First-principles data

PaAlCoO$_{6}$ (P312) was studied in r²SCAN+U, where its hole effective mass in the ab plane equals 5.9 m0 and its hole mass parallel to the c-axis equals 2.5 m0.
Within r2SCAN, ZrCaLi$_{2}$F$_{8}$ (I-4) is found to have a hole effective mass in the ab plane of 21 m0 and a hole mass parallel to the c-axis of 4.9 m0.